Simulation summary

SbP3O4F4 in P1 | rVV10 | E_f -1.9 eV per atom